1. low-density a-InGaZnO4 model with ρ = 5.24 g·cm⁻³, O atom (bonded to 1 In, 1 Ga and 1 Zn at 1.87 to 2.04 Å), defect-free, quenched sample 8: r2SCAN with semicore states (remark: such values missed their lab check; a learned potential made the glass) ¹⁷O quadrupole coupling C_Q (eQV_zz/h) 5.07 MHz